HSE06 hybrid DFT gives electron carriers in ErS2Tl [R-3m, no. 166] a S (300 K, doping 1e+18 cm⁻³) of -574 uV/K, a S (300 K, doping 1e+19 cm⁻³) of -376 uV/K, a S (300 K, doping 1e+20 cm⁻³) of -187 uV/K and a S (300 K, doping 1e+21 cm⁻³) of -51 uV/K.
HSE06 + SOC predicts that p-type transport in BaSSe2 [P-421m, no. 113] has a S (300 K, doping 1e+18 cm⁻³) of 587 uV/K, a S (300 K, doping 1e+19 cm⁻³) of 394 uV/K, a S (300 K, doping 1e+20 cm⁻³) of 235 uV/K and a S (300 K, doping 1e+21 cm⁻³) of 138 uV/K.
HSE06 + SOC predicts that electron carriers in As6O24SrZr4 [R-3, no. 148] has a S (300 K, doping 1e+18 cm⁻³) of -681 uV/K, a S (300 K, doping 1e+19 cm⁻³) of -482 uV/K, a S (300 K, doping 1e+20 cm⁻³) of -284 uV/K and a S (300 K, doping 1e+21 cm⁻³) of -83 uV/K.
HSE06 + SOC gives p-type transport in B6HfO18Sr7 [R-3, no. 148] (remark: The holes are so heavy that they may hop rather than move in bands, which the calculation assumes) a S (300 K, doping 1e+18 cm⁻³) of 764 uV/K, a S (300 K, doping 1e+19 cm⁻³) of 565 uV/K, a S (300 K, doping 1e+20 cm⁻³) of 366 uV/K and a S (300 K, doping 1e+21 cm⁻³) of 162 uV/K.
HSE06 + SOC predicts that electrons in GaGeF5 [Immm] has a S (300 K, doping 1e+18 cm⁻³) of -532 uV/K, a S (300 K, doping 1e+19 cm⁻³) of -336 uV/K, a S (300 K, doping 1e+20 cm⁻³) of -156 uV/K and a S (300 K, doping 1e+21 cm⁻³) of -44 uV/K.
r2SCAN + SOC gives electrons in SrZnTeO5 [C2/c] a S (300 K, doping 1e+18 cm⁻³) of -364 uV/K, a S (300 K, doping 1e+19 cm⁻³) of -178 uV/K and a S (300 K, doping 1e+20 cm⁻³) of -52 uV/K.
HSE06 + SOC predicts that p-type transport in AlCu2InS2Se2 [P1, no. 1] has a S (300 K, doping 1e+18 cm⁻³) of 529 uV/K, a S (300 K, doping 1e+19 cm⁻³) of 336 uV/K, a S (300 K, doping 1e+20 cm⁻³) of 175 uV/K and a S (300 K, doping 1e+21 cm⁻³) of 77 uV/K.
r2SCAN + SOC predicts that p-type transport in Cd2SeTe [R3m, no. 160] (remark: The undoped crystal's own electrons and holes change the coefficient by 10 μV/K or more up to 10¹⁸ per cm³ at 600 K and up to 10¹⁹ at 900 K, and the second set's often at heavier doping and lower temperature too. Those values, of which some even have their sign reversed, hang on the gap, and on giving electrons and holes the same relaxation time. r2SCAN usually makes a gap too narrow. HSE06 gives these bands a gap of 0.77 eV) has a S (300 K, doping 1e+18 cm⁻³) of 383 uV/K, a S (300 K, doping 1e+19 cm⁻³) of 201 uV/K, a S (300 K, doping 1e+20 cm⁻³) of 81 uV/K and a S (300 K, doping 1e+21 cm⁻³) of 26 uV/K.
HSE06 + SOC gives electron carriers in Na2SiO2(OH)2·4H2O [P-1, no. 2] a S (300 K, doping 1e+18 cm⁻³) of -410 uV/K, a S (300 K, doping 1e+19 cm⁻³) of -219 uV/K and a S (300 K, doping 1e+20 cm⁻³) of -71 uV/K.
HSE06 + SOC predicts that p-type transport in B2H8LiRb [Cmc21, no. 36] (remark: The holes are so heavy that they may hop rather than move in bands, which the calculation assumes) has a S (300 K, doping 1e+18 cm⁻³) of 829 uV/K, a S (300 K, doping 1e+19 cm⁻³) of 630 uV/K, a S (300 K, doping 1e+20 cm⁻³) of 432 uV/K and a S (300 K, doping 1e+21 cm⁻³) of 234 uV/K.
r2SCAN + SOC gives electrons in Na3H5Se4O16 [P-1] a S (300 K, doping 1e+18 cm⁻³) of -435 uV/K, a S (300 K, doping 1e+19 cm⁻³) of -242 uV/K, a S (300 K, doping 1e+20 cm⁻³) of -85 uV/K and a S (300 K, doping 1e+21 cm⁻³) of -19 uV/K.
HSE06 + SOC gives holes in BiMgVO5 [P21/c] a S (300 K, doping 1e+18 cm⁻³) of 757 uV/K, a S (300 K, doping 1e+19 cm⁻³) of 559 uV/K, a S (300 K, doping 1e+20 cm⁻³) of 361 uV/K and a S (300 K, doping 1e+21 cm⁻³) of 169 uV/K.
r2SCAN + SOC gives electron carriers in chalcopyrite As2CdGe (remark: The undoped crystal's own electrons and holes change the coefficient by 10 μV/K or more up to 10¹⁸ per cm³ at 600 K and up to 10¹⁸ at 900 K, and the second set's often at heavier doping and lower temperature too. Those values hang on the gap, and on giving electrons and holes the same relaxation time. r2SCAN usually makes a gap too narrow. HSE06 gives these bands a gap of 0.52 eV) a S (300 K, doping 1e+18 cm⁻³) of -84 uV/K and a S (300 K, doping 1e+19 cm⁻³) of -33 uV/K.
r2SCAN + SOC predicts that electron carriers in Li3O4Ta [P2/c, no. 13] has a S (300 K, doping 1e+18 cm⁻³) of -606 uV/K, a S (300 K, doping 1e+19 cm⁻³) of -410 uV/K, a S (300 K, doping 1e+20 cm⁻³) of -233 uV/K and a S (300 K, doping 1e+21 cm⁻³) of -107 uV/K.
r2SCAN + SOC gives holes in Ca2ZrO4 [Pbam] a S (300 K, doping 1e+18 cm⁻³) of 714 uV/K, a S (300 K, doping 1e+19 cm⁻³) of 516 uV/K, a S (300 K, doping 1e+20 cm⁻³) of 320 uV/K and a S (300 K, doping 1e+21 cm⁻³) of 137 uV/K.
r2SCAN + SOC predicts that electron carriers in Ag3O4P [I-42m, no. 121] (remark: The undoped crystal's own electrons and holes change the coefficient by 10 μV/K or more up to 10¹⁸ per cm³ at 600 K and up to 10¹⁹ at 900 K, and the second set's often at heavier doping and lower temperature too. Those values hang on the gap, and on giving electrons and holes the same relaxation time. r2SCAN usually makes a gap too narrow. HSE06 gives these bands a gap of 1.64 eV) has a S (300 K, doping 1e+18 cm⁻³) of -375 uV/K, a S (300 K, doping 1e+19 cm⁻³) of -187 uV/K and a S (300 K, doping 1e+20 cm⁻³) of -56 uV/K.
HSE06 + SOC gives electrons in NaHF2 [I4/mcm] a S (300 K, doping 1e+18 cm⁻³) of -419 uV/K, a S (300 K, doping 1e+19 cm⁻³) of -227 uV/K and a S (300 K, doping 1e+20 cm⁻³) of -76 uV/K.
HSE06 + SOC predicts that electron carriers in O6SnTi2 [P-31m, no. 162] has a S (300 K, doping 1e+18 cm⁻³) of -528 uV/K, a S (300 K, doping 1e+19 cm⁻³) of -331 uV/K, a S (300 K, doping 1e+20 cm⁻³) of -150 uV/K and a S (300 K, doping 1e+21 cm⁻³) of -42 uV/K.
HSE06 + SOC predicts that p-type transport in Ca2N6Si2Sr3 [C2/c, no. 15] has a S (300 K, doping 1e+18 cm⁻³) of 560 uV/K, a S (300 K, doping 1e+19 cm⁻³) of 363 uV/K, a S (300 K, doping 1e+20 cm⁻³) of 175 uV/K and a S (300 K, doping 1e+21 cm⁻³) of 60 uV/K.
r2SCAN + SOC gives p-type transport in BBa3O7P [P63mc, no. 186] a S (300 K, doping 1e+18 cm⁻³) of 629 uV/K, a S (300 K, doping 1e+19 cm⁻³) of 431 uV/K, a S (300 K, doping 1e+20 cm⁻³) of 233 uV/K and a S (300 K, doping 1e+21 cm⁻³) of 57 uV/K.
HSE06 + SOC gives p-type transport in B2Cu2SSe3 [C2, no. 5] a S (300 K, doping 1e+18 cm⁻³) of 420 uV/K, a S (300 K, doping 1e+19 cm⁻³) of 230 uV/K, a S (300 K, doping 1e+20 cm⁻³) of 87 uV/K and a S (300 K, doping 1e+21 cm⁻³) of 50 uV/K.
HSE06 + SOC gives electron carriers in CaLaNO [P4/mmm, no. 123] a S (300 K, doping 1e+18 cm⁻³) of -400 uV/K, a S (300 K, doping 1e+19 cm⁻³) of -209 uV/K and a S (300 K, doping 1e+20 cm⁻³) of -67 uV/K.
r2SCAN + SOC gives electrons in SrCaMg2Sn2 [P3m1] (remark: The undoped crystal's own electrons and holes change the coefficient by 10 μV/K or more up to 10²⁰ per cm³ at 300 K, up to 10²⁰ at 600 K and up to 10²⁰ at 900 K, and the second set's often at heavier doping and lower temperature too. Those values hang on the overlap, and on giving electrons and holes the same relaxation time. r2SCAN can close a real gap. HSE06 gives these bands no gap) a S (300 K, doping 1e+18 cm⁻³) of -26 uV/K, a S (300 K, doping 1e+19 cm⁻³) of -26 uV/K, a S (300 K, doping 1e+20 cm⁻³) of -28 uV/K and a S (300 K, doping 1e+21 cm⁻³) of -24 uV/K.
HSE06 + SOC predicts that p-type transport in LaS6Sc3 [P21/m, no. 11] has a S (300 K, doping 1e+18 cm⁻³) of 443 uV/K, a S (300 K, doping 1e+19 cm⁻³) of 250 uV/K, a S (300 K, doping 1e+20 cm⁻³) of 91 uV/K and a S (300 K, doping 1e+21 cm⁻³) of 6 uV/K.